DFT results

## trigonal CsCdBiBr₆ [P312]
DFT (PBEsol) results
lowest q = 0 optical phonon frequency ν_opt (minus sign if imaginary): 22.11 cm^-1
average electronic part of the relative permittivity: 3.492
long-wavelength refractive index n_∞ averaged over polarisation directions: 1.869
refractive index difference n_e − n_o: -0.213

## 4Hb-tantalum disulphide, (112̄0)-plane biaxial strain: -2.25%, cell clamped out of plane
rVV10 results
lowest q = 0 optical phonon frequency ν_opt (minus sign if imaginary): 23.18 cm^-1

## Lu2C3N6 [R32], +0.75% biaxial strain in the (10-10) plane
DFT (PBEsol) results
E(ε) − E(0): 0.894 meV/atom
average in-plane stress (tensile positive): 1.285 GPa

## orthorhombic Ba₂Cu [Amm2]
LAK results
calculated energy gap: 0.0 eV

## rhombohedral ordered In₀.₈Ga₀.₂N [R3m]
DFT (r2SCAN) results
heat of formation: -0.1 eV atom⁻¹

## Ag8Ga [I4/mmm]
SevenNet-l3i5 (machine-learned potential) results
lowest q = 0 optical phonon frequency ν_opt (minus sign if imaginary): 67.24 cm^-1

## tetragonal Al₂GeS [I4̄2d], (110) in-plane biaxial strain of -1.5%
hybrid DFT (HSE06) results
strain perpendicular to the (110) plane: 0.920 %

## orthorhombic ordered Sc₀.₈Ga₀.₂N [Immm]
DFT (LDA) results
remark: doubtful: the gap is so narrow that the bands may be inverted
conduction-band effective mass: 0.27 m0

## triclinic Tl₂SiSe₃ [P1̄]
r2SCAN+rVV10 results
volume per atom: 29 A^3/atom

## tetragonal In₂Al₂AsSb₃ [P4̄m2]
DFT (LDA) results
lowest q = 0 optical phonon frequency ν_opt (minus sign if imaginary): 44.53 cm^-1

## CaCu3Ge [P4mm]
DFT (r2SCAN) results
density of states within about 0.2 eV of the Fermi energy: 0.392 states/eV per atom
intraband plasma frequency ω_p (isotropic average): 6.309 eV
intraband plasma energy for polarisation parallel to the basal plane: 5.536 eV
ω_p ∥ c: 7.622 eV
bulk resistivity × MFP, directional mean: 10.40 10⁻¹⁶ Ω m²
product of resistivity and electron mean free path in the ab plane: 12.78 10⁻¹⁶ Ω m²

## Na2TlBiI6 [R3]
DFT (PBEsol) results
total (electronic + ionic) dielectric constant: 13